[transition-state theory on ωB97M-V//r²SCAN+rVV10] a-HfO2 with an OH site density of 6.7 sites/nm², reaction C4H11O3Si* + H2O → Si(nBu)(OH)3 + OH* at a full inhibitor layer of butyltrihydroxysilane (bound by Si(nBu)(OH)3 + OH* → SiC4H11O3* + H2O; 4.2 per nm²), cell footprint 1.19 nm², gas pressure set to 10 Pa (remark: r2SCAN+rVV10 missed its lab check on layers' densities and losses; one patch of a glass that a learned potential made; the reference surface relaxed to a lower form): activation energy from the local Arrhenius slope for gaseous product desorption at 250 °C = 1.41 eV, log10 of the rate coefficient for desorption of the gaseous product in s⁻¹ at 250 °C = 7.5
[transition-state theory on optB88-vdW//r²SCAN+rVV10] TiN(111), with a full layer of O in the places of the next N, and H on one O in three, reaction C5H13O3Si* + H2O → C5H14O3Si + OH* at a full inhibitor layer of trimethoxy(propyl)silane (bound by Si(nPr)(OMe)3 + H* → SiC5H13O2* + CH4O; 1.8 per nm²), 1.62 nm² cell, gas at 10 Pa (remark: r2SCAN+rVV10 missed its lab check on layers' densities and losses): activation energy from the local Arrhenius slope for gaseous product desorption at 250 °C = 1.75 eV, log10 of the rate coefficient for desorption of the gaseous product in s⁻¹ at 250 °C = 1.7
[transition-state theory on r²SCAN+rVV10] a-SiO2 with an OH site density of 4.1 sites/nm², reaction O-H* + Ta(NtBu)(NMe2)3 → O-Ta(NtBu)(NMe2)2* + HNMe2 (Ta(NtBu)(NMe2)3 = (tert-butylimido)tris(dimethylamido)tantalum) at a full inhibitor layer of (dimethylamino)trimethylsilane (bound by SiMe3(NMe2) + H* → SiC3H9* + C2H7N; 2.8 per nm²), less one molecule per cell,, cell footprint 1.45 nm², gas pressure set to 10 Pa (remark: not checked against measurements; one patch of a glass that a learned potential made; the slab has a lower form; with estimated vibrations): activation energy from the local Arrhenius slope for gaseous product desorption at 250 °C = 0.63 eV, log10 of the frequency factor for desorption of the gaseous product in s⁻¹ at 250 °C = 18.3, log10 of the rate coefficient for desorption of the gaseous product in s⁻¹ at 250 °C = 12.2
[transition-state theory on rev-vdW-DF2//r²SCAN+rVV10] a-Al2O3 with an OH site density of 7.2 sites/nm², reaction O-H* + GaCl3 → O-GaCl2* + HCl, cell footprint 1.11 nm², gas pressure set to 10 Pa (remark: not checked against measurements; one patch of a glass that a learned potential made; other bonds change too; the slab has a lower form): activation energy from the local Arrhenius slope for gaseous product desorption at 250 °C = 0.26 eV, log10 of the rate coefficient for desorption of the gaseous product in s⁻¹ at 250 °C = 12.5
[transition-state theory on ωB97M-V//r²SCAN+rVV10] amorphous Si3N4 film surface with NH2 and NH site densities of 4.3 and 4.3 nm⁻², respectively, reaction [C2H3O2]* + MoCp2H2 → H* + [C2H3O2]MoH(C5H5)2 (MoCp2H2 = bis(cyclopentadienyl)dihydridomolybdenum) at a full inhibitor layer of acetic acid (bound by AcOH + NH2* → C2H3O2* + NH3; 4.3 per nm²), less one molecule per cell,, cell footprint 1.16 nm², gas pressure set to 10 Pa (remark: not checked against measurements; its edge-sharing tetrahedra may be unusually reactive; one patch of a glass that a learned potential made; the slab has a lower form; with estimated vibrations): activation energy from the local Arrhenius slope for gaseous product desorption at 250 °C = 1.28 eV, log10 of the rate coefficient for desorption of the gaseous product in s⁻¹ at 250 °C = 7.3
[transition-state theory on optB88-vdW//r²SCAN+rVV10] model of the native oxide film on cobalt, wurtzite CoO(0001) with bridging OH at a surface density of 5.7 nm⁻², reaction Ru(PhEt)(Et-chd) → Ru(PhEt)* + Et-chd (Ru(PhEt)(Et-chd) = (1-ethyl-1,4-cyclohexadiene)(ethylbenzene)ruthenium), cell footprint 1.40 nm², gas pressure set to 10 Pa (remark: not checked against measurements; this method nearly closes the oxide's gap): activation energy from the local Arrhenius slope for gaseous product desorption at 250 °C = 0.77 eV, log10 of the rate coefficient for desorption of the gaseous product in s⁻¹ at 250 °C = 9.3
[transition-state theory on r²SCAN+rVV10] Si(100)-2×1 fully covered by H–Si–Si–NH2 dimers with the same orientation along the row, reaction N-H* + MoCl5 → N-MoCl4* + HCl, cell footprint 1.18 nm², gas pressure set to 10 Pa (remark: not checked against measurements; other bonds change too; the adsorbed by-product has given its proton to another atom): activation energy from the local Arrhenius slope for gaseous product desorption at 250 °C = 0.86 eV, log10 of the frequency factor for desorption of the gaseous product in s⁻¹ at 250 °C = 16.4, log10 of the rate coefficient for desorption of the gaseous product in s⁻¹ at 250 °C = 8.2
[transition-state theory on optB88-vdW//r²SCAN+rVV10] amorphous MoO3 with 4.1 OH per nm² (a model of molybdenum's native oxide), carrying the product of Ru(chd)(CO)3 → Ru(chd)(CO)2* + CO, reaction Ru(chd)(CO)2* + H2 → Ru(chd)(CO)2(H2) (which leaves the surface), cell footprint 1.46 nm², gas pressure set to 10 Pa (remark: not checked against measurements; its electronic state is in doubt; one patch of a glass that a learned potential made; the precursor's own reaction is doubtful): activation energy from the local Arrhenius slope for gaseous product desorption at 250 °C = 1.14 eV, log10 of the rate coefficient for desorption of the gaseous product in s⁻¹ at 250 °C = 5.7